Computed values

According to DFT (r2SCAN), Ti5Si2Bi in I4/mcm has a DOS at the Fermi level of 0.84 per eV per atom.